{"compound": "TaMoN", "space_group": "P4/nmm", "system": "(110) surface, 4.3 Å film", "method": "r2SCAN+SOC", "DOS near EF (about ±0.2 eV) [states/eV per atom]": 0.496}
{"compound": "V-W compound V3W5", "space_group": "P4/mmm", "system": "(1 1 0) slab, 4.4 Å film", "method": "DFT (r2SCAN)", "DOS near EF (about ±0.2 eV) [states/eV per atom]": 1.349}
{"compound": "titanium vanadium nitride (TiVN)", "space_group": "P3m1", "system": "(11-20) slab, 8.7 Å film", "method": "optB86b-vdW", "DOS near EF (about ±0.2 eV) [states/eV per atom]": 0.679, "spin polarisation near the Fermi level [%]": 11.18, "largest local spin magnetic moment μ_spin [Bohr magnetons]": 0.645}
{"compound": "Pt-Ag-Cu compound PtAg2Cu4", "space_group": "R3m", "system": "(11-20) slab, 6.8 Å film", "method": "DFT (r2SCAN)", "DOS near EF (about ±0.2 eV) [states/eV per atom]": 0.394}
{"compound": "Mg-Sc-Pd compound MgSc2Pd3", "space_group": "P4/mmm", "system": "(1 0 1) slab, 9.3 Å film", "method": "MVS", "DOS near EF (about ±0.2 eV) [states/eV per atom]": 0.510}
{"compound": "W-Rh-Co compound WRh2Co", "space_group": "Ama2", "system": "(1 0 0) slab, 8.5 Å film", "method": "BEEF-vdW", "DOS near EF (about ±0.2 eV) [states/eV per atom]": 0.836, "spin polarisation near the Fermi level [%]": -26.48, "largest local spin magnetic moment μ_spin [Bohr magnetons]": 1.077}
{"compound": "lanthanum chromium phosphide (LaCr2P2)", "space_group": "I4/mmm", "method": "hybrid DFT (HSE06)", "DOS near EF (about ±0.2 eV) [states/eV per atom]": 0.377, "spin polarisation near the Fermi level [%]": -22.19, "largest local spin magnetic moment μ_spin [Bohr magnetons]": 2.540}
{"compound": "La2AgSi2", "space_group": "C2/m", "system": "(010) surface, 8.9 Å film", "method": "DFT-PBEsol", "DOS near EF (about ±0.2 eV) [states/eV per atom]": 0.863}